First-principles data

coherent epitaxial Si₀.₅Ge₀.₅ film on Si(001), Ge atom (bonded to 1 H at 1.68 Å and 3 Si at 2.36 to 2.38 Å; bonded to the added H; 7.5 Å into the Si0.5Ge0.5 from the other interface) at interstitial H (charge +1; 8.3 Å into the Si0.5Ge0.5 from the interface) in a stack by HSE06 ΔSCF (remark: atoms' shifts narrowly missed their lab check; one small model of the interface) → Ge 2p binding energy shift referenced to the average in the interior of defect-free Si₀.₅Ge₀.₅ 0.99 eV